Simulation summary

B20 MnSi, j: 1.1, double counting: fixed, kelvin: 600
functional: r2SCAN+DMFT at 600 K with J = 1.1 eV and a fixed double counting, paramagnetic
DMFT gap in the paramagnetic phase: 0.0 eV
largest equal-time local moment along one axis in DMFT: 2.31 μ_B
measured: MnSi (P213): band gap 0 eV (a metal, no gap)

Fe2MoAl [Fm-3m], double counting: fixed, kelvin: 600
functional: r2SCAN+DMFT at 600 K with a fixed double counting, paramagnetic
DMFT gap in the paramagnetic phase: 0.0 eV

orthorhombic VO [Pmmn], double counting: following, kelvin: 600
functional: r2SCAN+DMFT at 600 K, paramagnetic
DMFT gap in the paramagnetic phase: 2.5 eV
largest screened local moment along one axis from paramagnetic DMFT: 2.86 μ_B
largest equal-time local moment along one axis in DMFT: 2.94 μ_B

MnIrSi [Pnma], double counting: fixed, kelvin: 600
functional: r2SCAN+DMFT at 600 K with a fixed double counting, paramagnetic
DMFT gap in the paramagnetic phase: 0.0 eV
largest equal-time local moment along one axis in DMFT: 3.49 μ_B

cubic YCu$_{3}$Cr$_{4}$O$_{12}$ [Im$\bar{3}$], double counting: following, kelvin: 600
functional: r2SCAN+DMFT at 600 K, paramagnetic
DMFT gap in the paramagnetic phase: 0.0 eV
largest screened local moment along one axis from paramagnetic DMFT: 2.21 μ_B
largest equal-time local moment along one axis in DMFT: 2.58 μ_B

K2MnCr2S6 [C2/m], double counting: following, kelvin: 600
functional: r2SCAN+DMFT at 600 K, paramagnetic
DMFT gap in the paramagnetic phase: 1.6 eV
largest screened local moment along one axis from paramagnetic DMFT: 3.17 μ_B
largest equal-time local moment along one axis in DMFT: 3.38 μ_B

orthorhombic Cu$_{2}$NiO$_{3}$ [Pmmn], double counting: following, kelvin: 600
functional: r2SCAN+DMFT at 600 K, paramagnetic
DMFT gap in the paramagnetic phase: 2.7 eV
largest screened local moment along one axis from paramagnetic DMFT: 1.86 μ_B
largest equal-time local moment along one axis in DMFT: 1.89 μ_B

orthorhombic LaCoNi$_{4}$ [Cmmm], double counting: fixed, kelvin: 600
functional: r2SCAN+DMFT at 600 K with a fixed double counting, paramagnetic
DMFT gap in the paramagnetic phase: 0.0 eV

delafossite CuFeO$_{2}$ [R$\bar{3}$m], double counting: following, bands: pbesol, kelvin: 600
functional: PBEsol+DMFT at 600 K with no U on the anions, paramagnetic
DMFT gap in the paramagnetic phase: 1.7 eV
largest screened local moment along one axis from paramagnetic DMFT: 4.63 μ_B
largest equal-time local moment along one axis in DMFT: 4.67 μ_B
measured: CuFeO2 (delafossite, R-3m): band gap 1.5 eV (indirect, approximate)